Calculated properties

Ti diffusion along the coincidence interface of Mo(001) with TiN(001) (periodic interface cell with 8:9 surface cells, 45° between the lattices, TiN strain -0.7% × -0.7%) was studied in RPBE (remark: the same calculation in r2SCAN missed its lab check; an idealized interface), where its excess energy of Ti on a substitutional site over the most favorable Ti configuration there equals 0.00 eV, its relative stability of the Ti_Mo–V_Mo pair (energy above the most stable Ti state there) equals 0.53 eV and its E(Ti interstitial or interstitialcy) − E(most stable Ti state there) equals 1.81 eV.
Within LC-ωPBE-D3(BJ)/SMD//B3LYP-D4, the aqueous cleavage of the Si-N bond of Si(OPO(OH)2)(OH)2-NHSiH3 (a cluster model of nitride in phosphoric acid) by F⁻ with NH4⁺ (3 additional explicit water molecules, 1 M preassociated etchant, associative pathway) (remark: this method missed its lab check; the change with temperature is unreliable; a deeper minimum may come first, from which it would be higher; ωB97M-V's Si-N barriers are far below those from measured etch rates) is found to have a base-10 logarithm of the per-bond Eyring rate in s⁻¹ at 80 °C and a pre-associated etchant concentration of 1 mol L⁻¹ of 7.0.